Simulation summary

| Compound | Space group | System | Functional | Remark | Result |
|---|---|---|---|---|---|
| VZrSe$_2$Te$_2$ | Pm | - | DFT-r2SCAN | - | electronic density of states near the Fermi level (within about 0.2 eV) 0.370 states/eV per atom; near-E$_F$ spin polarization 52.84 %; largest local spin magnetic moment μ$_{spin}$ 1.657 μ_B |
| (100)-oriented PdNiGe$_2$ surface | Pmn2$_1$ | thickness t = 8.8 Å | DFT (LDA) | - | electronic density of states near the Fermi level (within about 0.2 eV) 0.501 states/eV per atom |
| (10-10)-oriented dihafnium sulfide surface | P6$_3$/mmc | thickness t = 8.8 Å | DFT-PBE | - | electronic density of states near the Fermi level (within about 0.2 eV) 0.902 states/eV per atom |
| Ti$_2$BC | - | (100) thin film, about 9 Å thick, orientation given in the ordered crystal's axes, with zirconium in place of the outermost titanium | DFT-PBEsol | - | electronic density of states near the Fermi level (within about 0.2 eV) 0.379 states/eV per atom |
| (010)-oriented nickel monosilicide surface | Pmmn | thickness t = 8.1 Å | DFT-PBEsol | - | electronic density of states near the Fermi level (within about 0.2 eV) 0.307 states/eV per atom |
| Ni3Te2 | P21/m | (010) surface, 3.7 Å film | DFT-PBE | - | electronic density of states near the Fermi level (within about 0.2 eV) 0.861 states/eV per atom |
| fcc Ir | Fm-3m | (001) surface, 15.3 Å film | optB86b-vdW | - | electronic density of states near the Fermi level (within about 0.2 eV) 1.057 states/eV per atom |
| (100)-oriented Ni$_2$GeSi surface | Pmn2$_1$ | thickness t = 5.0 Å | DFT-PBEsol | - | electronic density of states near the Fermi level (within about 0.2 eV) 0.491 states/eV per atom |
| SnHfSe$_2$Te$_2$ | Pm | 2D sheet, 2-layer slab | rev-vdW-DF2 | - | electronic density of states near the Fermi level (within about 0.2 eV) 0.221 states/eV per atom |
| (11-20)-oriented Si$_2$CGe surface | P3m1 | thickness t = 5.2 Å | DFT-PBE | - | electronic density of states near the Fermi level (within about 0.2 eV) 0.469 states/eV per atom |
| WZrC | P3m1 | - | DFT-PBE | - | electronic density of states near the Fermi level (within about 0.2 eV) 0.545 states/eV per atom; ⟨v$_F$⟩ 2.122 10⁵ m/s |
| tetragonal WSi2 | I4/mmm | (100) surface, 6.5 Å film | optB88-vdW | - | electronic density of states near the Fermi level (within about 0.2 eV) 0.711 states/eV per atom |
| IrW | - | (100) thin film, slab thickness of about 11 Å | DFT-r2SCAN | - | electronic density of states near the Fermi level (within about 0.2 eV) 0.665 states/eV per atom |
| (110)-oriented CuY surface | Pm-3m | thickness t = 7.4 Å | DFT-PBE | - | electronic density of states near the Fermi level (within about 0.2 eV) 0.924 states/eV per atom |
| (111)-oriented CdMg$_3$ surface | Pm-3m | thickness t = 7.5 Å | DFT-r2SCAN | doubtful | electronic density of states near the Fermi level (within about 0.2 eV) 0.480 states/eV per atom |
| (100)-oriented Ga$_2$Sc$_2$Mg surface | P4/mbm | thickness t = 7.2 Å | DFT-r2SCAN | doubtful | electronic density of states near the Fermi level (within about 0.2 eV) 0.846 states/eV per atom |
| Ti4CN | I-4m2 | (100) surface, 8.3 Å film | RPBE | - | electronic density of states near the Fermi level (within about 0.2 eV) 0.551 states/eV per atom |
| (010)-oriented TiZrSi$_2$ surface | P2$_1$/m | thickness t = 7.3 Å | revPBE | - | electronic density of states near the Fermi level (within about 0.2 eV) 0.576 states/eV per atom |
| (100)-oriented Al$_4$Sr surface | I4/mmm | thickness t = 13.2 Å | DFT-r2SCAN | - | electronic density of states near the Fermi level (within about 0.2 eV) 0.267 states/eV per atom |
| LaRu2Si2 | I4/mmm | (100) surface, 8.4 Å film | DFT-PBEsol | - | electronic density of states near the Fermi level (within about 0.2 eV) 0.745 states/eV per atom |
| ReWS$_4$ | Cm | 2D sheet, 1L nanosheet | DFT-PBEsol | - | electronic density of states near the Fermi level (within about 0.2 eV) 0.485 states/eV per atom |
| FeCeSi | - | (100) thin film, thickness ≈ 8 Å, indices referred to the ordered cell | DFT-PBEsol | doubtful: the average over energy may be far from the value at the Fermi level itself, and can even change the other way | electronic density of states near the Fermi level (within about 0.2 eV) 1.258 states/eV per atom |
| (0001)-oriented dhcp cobalt surface | - | thickness t = 9.9 Å | DFT-PBEsol | - | electronic density of states near the Fermi level (within about 0.2 eV) 0.948 states/eV per atom; near-E$_F$ spin polarization -66.60 %; largest local spin magnetic moment μ$_{spin}$ 1.661 μ_B |
| (10-10)-oriented hcp silver surface | P6$_3$/mmc | thickness t = 7.5 Å | DFT-r2SCAN | doubtful | electronic density of states near the Fermi level (within about 0.2 eV) 0.263 states/eV per atom |
| (110)-oriented Ni$_2$CoSi$_6$ surface | Immm | thickness t = 6.2 Å | DFT (LDA) | - | electronic density of states near the Fermi level (within about 0.2 eV) 0.168 states/eV per atom |
| Zr2Rh | I4/mcm | (101) surface, 10.5 Å film | DFT (LDA) | - | electronic density of states near the Fermi level (within about 0.2 eV) 1.298 states/eV per atom |
| palladium | - | (001) thin film, slab thickness of about 10 Å | DFT (LDA) | - | electronic density of states near the Fermi level (within about 0.2 eV) 2.212 states/eV per atom |
| cobalt aluminide | - | (001) thin film, about 12 Å thick, orientation given in the ordered crystal's axes, with silver in place of the outermost aluminum | DFT-r2SCAN | - | electronic density of states near the Fermi level (within about 0.2 eV) 0.702 states/eV per atom; near-E$_F$ spin polarization -45.23 %; largest local spin magnetic moment μ$_{spin}$ 1.722 μ_B |
| (010)-oriented cobalt ditelluride surface | Pnnm | thickness t = 9.3 Å | DFT-r2SCAN | - | electronic density of states near the Fermi level (within about 0.2 eV) 0.548 states/eV per atom |
| TaTiC$_2$ | R-3m | - | DFT-PBEsol | - | electronic density of states near the Fermi level (within about 0.2 eV) 0.295 states/eV per atom; ⟨v$_F$⟩ 6.801 10⁵ m/s |
| zirconium | - | (10-10) thin film, slab thickness of about 11 Å | DFT (LDA) | - | electronic density of states near the Fermi level (within about 0.2 eV) 1.420 states/eV per atom |
| (100)-oriented CrGeTe$_2$ surface | Pnnm | thickness t = 10.2 Å | DFT (LDA) | - | electronic density of states near the Fermi level (within about 0.2 eV) 0.316 states/eV per atom; near-E$_F$ spin polarization 97.30 %; largest local spin magnetic moment μ$_{spin}$ 3.833 μ_B |